DFT results

NbBiSr₂Te₆ in P3̄m1, #164 / DFT (PBE) (remark: doubtful: it includes the strain energy of another functional's geometry) / formation enthalpy: -0.6 eV/atom
ScBiAl2O6 in R3 / DFT (PBEsol) / formation enthalpy: -2.7 eV/atom